- tetragonal Cs2PdH2 [I4/mmm], v_Cs[0] defect, 25-atom cell, from the pure elements: optPBE-vdW (remark: doubtful: it includes the strain energy of another functional's geometry) formation energy 1.8 eV
- LaAlO3 [C2/c]: DFT-r2SCAN shortest distance between two atoms 1.738 Å
- monoclinic Bi5SbSe2Te7 [Cm]: PET-OMat-S+D3(BJ) (machine-learned potential) lowest optical phonon at the zone centre (negative if imaginary) 32.57 cm⁻¹
- monoclinic Ba5Sr2Ca5 [C2/m], K_Sr defect, 1 in 6: DFT-PBEsol substitution energy 0.5 eV